DFT results

[PET-OMat-S (machine-learned potential)] AlPd₄Zn₃ (space group I4/mmm): elastic modulus C11 = 225.2 GPa, elastic modulus C12 = 67.58 GPa, elastic modulus C13 = 127.5 GPa, elastic modulus C33 = 174.8 GPa, elastic modulus C44 = 65.54 GPa
[r2SCAN] AlBNP (space group Pmm2), -3% biaxial strain in the (010) plane, other dimensions held (remark: without LO-TO splitting): highest phonon wavenumber at q = 0 (without LO–TO splitting) = 851 cm⁻¹
[PBEsol] HfN₂Ti₃Zr₄ (space group Fmmm): formation energy per atom = -0.78 eV per atom
[r2SCANh] Fr2Ga2Sb2O (space group C2/m): calculated minimum direct band gap = 1.119 eV
[PBEsol] BaGa₂Pd₃ (space group P6/mmm): N(E) within ~0.2 eV of EF = 0.255 states/eV per atom, isotropic shear modulus μ (Hill approximation) = 48.17 GPa, VRH Young's modulus = 125.8 GPa, elastic modulus C11 = 166.1 GPa, elastic modulus C12 = 63.08 GPa, elastic modulus C13 = 80.61 GPa
[HSE06] scandium(III) nitride (space group R3m): calculated minimum direct band gap = 3.875 eV; vs experimental value: ScN (rock-salt, Fm-3m): smallest direct gap = 2.1 eV
[HSE06] B₄N₃P (space group Cm), -0.5% biaxial strain in the (001) plane: calculated minimum direct band gap = 2.024 eV
[PET-OMAD-S (machine-learned potential)] Hg₂MgTe₃ (space group Cmc2₁): average volume per atom = 34.2 Å^3/atom
[optB88-vdW] AgCl₄K₃ (space group Cmmm): ΘD (elastic) = 215.8 K
[HSE06] TiVMo6 (space group P4/mmm): N(E) within ~0.2 eV of EF = 0.470 states/eV per atom
[N12] PdSbSn (space group F-43m): bulk modulus B0 = 92 GPa
[PBEsol] SbSiV (space group P4/nmm) (remark: doubtful): basal-plane ρe-ph at 300 K = 20.16 micro-ohm cm, 300 K lattice-scattering resistivity along c = 24.45 micro-ohm cm, electron-phonon coupling parameter = 0.071, 300 K electron mean free path = 21.44 nm